First-principles data

Compound	System	Functional	Remark	Gibbs energy of the reactant complex relative to the separated reactants (25 °C) [kJ/mol]	Gibbs energy of the first transition state relative to the separated reactants (Si-O forms, 25 °C) [kJ/mol]	Gibbs energy of the intermediate relative to the separated reactants (adduct, 25 °C) [kJ/mol]	Gibbs energy of the second transition state relative to the separated reactants (Si-O breaks, 25 °C) [kJ/mol]	Gibbs energy of the product complex relative to the separated reactants (25 °C) [kJ/mol]
OH⁻-induced Si–O bond scission in Si(CH3)(OH)2–OSiH3 (low-k OSG cluster model) in aqueous solution	associative attack at 1 molar etchant, with 2 more water molecules included explicitly	ωB97M-V/C-PCM//B3LYP-D4	this method missed its lab check	-21.5	26.3	8.1	19.6	-35.1